DFT results

Crystal	Symmetry	Case	Functional	D_calc [g/cm3]	Mean distance to the closest neighbouring atom [Å]
Mn3AlC	Pm-3m	AFM, alternating (111) planes	DFT (PBE)	6.055	2.062